Computed values

The reaction Cl* + H* → HCl(g) (recombinative desorption) at neighbouring atoms of two dimers in one row (Si-Cl and Si-H) on otherwise clean Si(001)-(2×1) with one P substituent in the nearest equivalent top site unbonded to the site (2.36 nm² surface cell) was studied in RPBE//r²SCAN+rVV10 (remark: not checked against measurements), where its reaction energy (to the separated products) equals 2.12 eV. The etch step (*O)SiF3 + HF(g) + H2O(g) → *OH + H2O(g) + SiF4(g) (HF breaking the last Si-O back bond, with H2O as the proton's relay; once the site has reacted with 2 HF) on a-SiO<sub>2</sub> with a free-OH surface coverage of 1.4 groups/nm² (reaction site: Si, initial bonds to F: 1.56, 1.57 and 1.58 Å, to O: 1.59 Å, bond broken: 1.59 Å, cell area: 1.45 nm²) was studied in RPBE//r²SCAN+rVV10 (remark: not checked against measurements; one patch of a glass that a learned potential made; one site of one small amorphous model; the surface is metastable, as it has a lower form), where its reaction energy (from the separated reactants to the separated products) equals -0.39 eV, its reaction energy (from the separated reactants to the separated products, at the best site found) equals -0.47 eV, its reaction energy (from the separated reactants to the adsorbed products, before desorption) equals -0.29 eV and its desorption energy of both gaseous products equals -0.10 eV. Within r²SCAN+rVV10, the reaction Ru(EtCp)2 → Ru(EtCp)* + EtCp* (Ru(EtCp)2 = bis(ethylcyclopentadienyl)ruthenium) on clean W(110) surface (1.13 nm² supercell) (remark: not checked against measurements) is found to have a reaction energy (from the separated reactants to the adsorbed products) of -4.26 eV. The reaction O-H* + HfCp2Cl2 → O-Hf(C5H5)Cl2* + CpH (HfCp2Cl2 = dichlorobis(cyclopentadienyl)hafnium) at a full inhibitor layer of acetylacetone (enol) (bound by Hacac + OH* → C5H7O2* + H2O; 3.3 per nm²), less one molecule per cell, on amorphous HfO<sub>2</sub> film surface with an areal OH density of 6.7/nm² (1.19 nm² supercell) was studied in rev-vdW-DF2//r²SCAN+rVV10 (remark: not checked against measurements; one patch of a glass that a learned potential made), where its reaction energy (from the separated reactants to the adsorbed products) equals 0.78 eV and its reaction energy (from the separated reactants to the separated products) equals 0.40 eV. Within ωB97M-V//r²SCAN+rVV10, the reaction Si-H* + Si2H6 → Si-SiH2(SiH3)* + H2 on H-passivated Si(110) with a single H bonded to every outermost Si atom (1.25 nm² supercell) (remark: not checked against measurements) is found to have a reaction energy (from the separated reactants to the adsorbed products) of -0.21 eV, a reaction energy (from the separated reactants to the separated products) of -0.16 eV and a desorption energy of the gaseous product of 0.06 eV. the reaction NiCl2* + SiI3* → NiCl* + SiClI3* on Ni-terminated δ-Ni2Si(100) (axes b < a < c) was studied in optB88-vdW//rev-vdW-DF2 (remark: this method puts whole depositions too far uphill), where its reaction energy (each species adsorbed separately) equals 1.19 eV. The reaction O-H* + HfI4 → O-HfI3* + HI on amorphous MoO3 with 4.1 OH per nm² (a model of molybdenum's native oxide) (1.46 nm² cell) was studied in HSE06-D3(BJ)//r²SCAN+rVV10 (remark: not checked against measurements; one patch of a glass that a learned potential made), where its reaction energy (from the separated reactants to the adsorbed products) equals -1.44 eV. Within optB88-vdW//rev-vdW-DF2, the reaction NH2NH* → NH2* + NH* on Mo(111) (remark: not checked against measurements) is found to have a reaction energy (each species adsorbed separately) of -1.98 eV. the reaction TiI4* + Si* → TiI3* + SiI* on Si-terminated C54-TiSi2(111) was studied in optB88-vdW//rev-vdW-DF2 (remark: this method puts whole depositions too far uphill; the surface itself rearranges), where its reaction energy (each species adsorbed separately) equals -0.36 eV. the step MoI<sub>2</sub>* + H* → MoI* + HI* on Mo<sub>3</sub>Si(110) with Si termination was studied in rev-vdW-DF2 (remark: this method puts whole depositions too far uphill), where its reaction energy (each species adsorbed separately) equals 1.46 eV. Within optB88-vdW//r²SCAN+rVV10, the reaction HfCp(NMe2)3 → Hf(C5H5)(NMe2)2* + NMe2* (HfCp(NMe2)3 = (cyclopentadienyl)tris(dimethylamido)hafnium) at a full inhibitor layer of 2,2,6,6-tetramethyl-3,5-heptanedione (enol) (bound by Hthd → C11H19O2* + ½ H2; 1.3 per nm²) on bare Cu(111) (1.48 nm² cell) (remark: not checked against measurements; the inhibitors move aside, over an unknown barrier) is found to have a reaction energy (from the separated reactants to the adsorbed products) of 0.94 eV. Within rev-vdW-DF2 on r²SCAN+rVV10 geometries, the reaction Si-N + H2S → Si-SH + H-N of one molecule with one Si-N bond in a-SiCN:H with 39 at.% H (modeled as Si<sub>36</sub>N<sub>22</sub>C<sub>28</sub>H<sub>54</sub>) (breaking one 1.79 Å bond picked to give a low-energy product, where the target Si has 4 bonds to N and the outgoing N has 3 to Si, the breaking one meeting the others at 112° and 127°) (remark: the same calculation in r2SCAN+rVV10 missed its lab check on reaction energies; the glass is a bond-switching model) is found to have a reaction energy (from the free gas and the empty glass, negative if favourable) of -1.05 eV. Within optB88-vdW//rev-vdW-DF2, scission of surface-bound CH<sub>2</sub>C(C)CC into surface-bound CH<sub>2</sub>CCC and a carbon adatom on Ru(0001) (remark: not checked against measurements) is found to have a reaction energy (each species adsorbed separately) of -0.17 eV. Within RPBE//r²SCAN+rVV10, the etch step *RhBr2 + *Br → RhBr3(g) (the Rh is an adatom, and takes Br from the terrace) on Rh(111) with a terrace Br coverage of 1.0 nm⁻² (0.99 nm² surface cell) (remark: not checked against measurements; its electronic state is in doubt; r2SCAN+rVV10's magnetism here may be an artefact) is found to have a reaction energy (to the adsorbed product in its lowest form found) of 0.21 eV. Within optB88-vdW//rev-vdW-DF2, the reaction Ti(N(CH3)2)2(NH3)Cl2* → Ti(N(CH3)2)2Cl2* + NH3* on N/Ti-terminated TiN(100) (remark: this method puts whole depositions too far uphill) is found to have a reaction energy (each species adsorbed separately) of 0.06 eV. the reaction AlCpCl2* → AlCl2* + (Cp)* on Al/Ni-terminated NiAl(110) was studied in optB88-vdW//rev-vdW-DF2 (remark: this method puts whole depositions too far uphill), where its reaction energy (each species adsorbed separately) equals 0.22 eV. CH<sub>3</sub>F_ads → CH<sub>3</sub>_ads + F_ads on silicon-terminated NbSi<sub>2</sub>(10-12) was studied in optB88-vdW//rev-vdW-DF2 (remark: not checked against measurements), where its reaction energy (each species adsorbed separately) equals -2.22 eV. Within r²SCAN+rVV10//rev-vdW-DF2, HI_ads + O_ads → OH_ads + I_ads on silicon-terminated PtSi(011) (indexed with b < a < c) (remark: not checked against measurements; the surface itself rearranges) is found to have a reaction energy (each species adsorbed separately) of -2.67 eV. the reaction Al(N(CH3)2)(C2H5)* → Al(N(CH3)2)* + C2H5* on Al-terminated Al3Ta(110) was studied in optB88-vdW//rev-vdW-DF2 (remark: this method puts whole depositions too far uphill), where its reaction energy (each species adsorbed separately) equals 0.79 eV. Within optB88-vdW//rev-vdW-DF2, the reaction Al(C2H5)3* + ScCp2Cl* → Al(C2H5)3Cl* + ScCp2* on Al/Sc-terminated Al3Sc(111) (remark: this method puts whole depositions too far uphill) is found to have a reaction energy (each species adsorbed separately) of 0.51 eV. the reaction SiH<sub>4</sub>(a) → SiH<sub>3</sub>(a) + H(a) on RhSi(011) in the MnP structure with Si termination (axes b < a < c) was studied in r²SCAN+rVV10//rev-vdW-DF2 (remark: not checked against measurements), where its reaction energy (each species adsorbed separately) equals -1.13 eV. Within RPBE//rev-vdW-DF2, the reaction SiICH2CHCH2* → CH2CHCH2* + SiI* on Si-terminated IrSi(011) (axes b < a < c) (remark: not checked against measurements; an adsorbate has partly split) is found to have a reaction energy (each species adsorbed separately) of 0.18 eV. CH<sub>3</sub>C(CH<sub>2</sub>)NCH_ads → CH<sub>3</sub>C(CH)NCH_ads + H_ads on silicon-terminated CoSi<sub>2</sub>(111) was studied in r²SCAN+rVV10//rev-vdW-DF2 (remark: not checked against measurements), where its reaction energy (each species adsorbed separately) equals -0.27 eV. scission of surface-bound CCHCHCCHO into surface-bound CHCHCCHO and a carbon adatom on Ir(111) was studied in r²SCAN+rVV10//rev-vdW-DF2 (remark: not checked against measurements), where its reaction energy (each species adsorbed separately) equals -0.07 eV.